Crystal & Theory & Remark & ΔE (surface-bond-breaking vs lowest-energy intact configuration) [eV] \\
\hline
5-atom Mn cluster on the bare RuO$_{2}$(110) surface & PBEsol & the slab's magnetism may be an artefact; the same calculation in r2SCAN+rVV10 missed its lab check; reactions weren't searched for, so a lower one may exist & -0.78 \\
6-atom Ta nanocluster on β-Si$_{3}$N$_{4}$(10$\bar{1}$0) whose surface holds 4.5 NH$_{2}$ and 4.5 NH per nm² & r2SCAN+rVV10 & this method missed its lab check; reactions weren't searched for, so a lower one may exist & -2.58 \\
supported W_2 cluster on θ-TaN(0001) terminated by a complete NH layer at the next N positions & PBEsol & an idealized termination; the same calculation in r2SCAN+rVV10 missed its lab check; reactions weren't searched for, so a lower one may exist & -4.91 \\
2-atom W cluster on bare C54-TiSi$_{2}$(001) & r2SCAN+rVV10 & the thin slab distorts; the surface is metastable, as it has a lower form; this method missed its lab check; reactions weren't searched for, so a lower one may exist & -4.48 \\